Formula  Symmetry  Case  Theory  Remark  Log10 of the vacancies per host atom needed to trap half of the Cl (100 °C)  Log10 of the vacancies per host atom needed to trap half of the Cl (400 °C)  Log10 of the vacancies per host atom needed to trap half of the Cl (800 °C)
TaSi2  P6222  Cl trapped at a vacancy of Si  PBEsol on rescaled r²SCAN geometries  not checked against measurements  -79.3  -43.9  -27.6
palladium silicide  P-62m  Cl bound to the Si vacancy, lowest in energy of the symmetry-distinct Si sites  r²SCAN+rVV10 on rescaled r²SCAN geometries  not checked against measurements  -35.0  -19.6  -12.5